Computed values

PET-OMat-S (machine-learned potential) run on Co2MgO3 (No. 156) finished: volume = 12.3 A^3/atom
PBE+D3(BJ) run on yttrium monochloride (No. 166) finished: volume = 27.3 A^3/atom
PBEsol+D3(BJ) run on HgZnAsI (P3m1) finished: volume = 27.9 A^3/atom
optB88-vdW run on HfTiCN (No. 123), +1% biaxial strain in the (001) plane finished: volume = 11.1 A^3/atom